First-principles data

orthorhombic AlAs$_5$Ga$_4$ in Imm2 was studied in PBEsol, where its formation energy per atom equals -0.3 eV per atom.